Simulation summary

DFT (LDA) predicts that Y<sub>2</sub>ScPt<sub>6</sub>Pd<sub>3</sub> (#12) (remark: doubtful: it includes the strain energy of another functional's geometry) has a ΔE<sub>mix</sub> vs. P4/mmm YPt<sub>2</sub>Pd and P4/mmm ScPt<sub>2</sub>Pd of 9.563 meV atom⁻¹.